Task: estimate the LAK on r2SCAN geometries result for an H atom (neighbours Zn at 1.75 Å (which has 3 O), Zn at 1.76 Å (3 O), In at 2.33 Å (6 O); nearest O at 2.69 and 2.70 Å) at an O vacancy holding one H (charge 0; as H on metal; the missing O was bonded to 1 In and 3 Zn; nearest metals Zn at 1.8 Å, Zn at 1.9 Å, In at 2.1 Å, Zn at 2.3 Å and Zn at 3.4 Å) in InGaZnO$_4$ (amorphous, low density, 4.75 g/cm³) (remark: a learned potential made the glass; this form is never the stable one in HSE06).
Answer: net s spin on the atom (in its PAW sphere) 0.003 electrons